1. monoclinic Ti6Ni2N [C2/m]: DFT-r2SCAN average Bader volume per Ti atom 12.4 Å^3, average Bader volume per Ni atom 20.2 Å^3, average Bader volume per N atom 11.2 Å^3
2. CsPaAt6 [R-3m]: r²SCAN+rVV10 average Bader volume per Cs atom 43.0 Å^3, average Bader volume per Pa atom 22.0 Å^3, average Bader volume per At atom 56.7 Å^3